Ba2Sr2Se3Te [I4/mmm] by DFT-HSE06 => theoretical direct gap E_g,dir 2.669 eV, directional harmonic mean hole mass ⟨1/m_h*⟩⁻¹ 0.435 m0
BaLa4Y4 [I4/mmm] by DFT-PBEsol (remark: doubtful) => average nearest-neighbor distance 3.547 Å
tetragonal AgGaTe2 [I-42d, no. 122], external pressure of 0.5 GPa by MS0 => theoretical electronic band gap 0.46 eV; vs lab value: AgGaTe2 (chalcopyrite, I-42d) at ambient pressure: band gap = 1.32 eV (direct)
monoclinic Ga3B3P2Sb4 [Cm, no. 8] by revM11 => theoretical direct gap E_g,dir 5.092 eV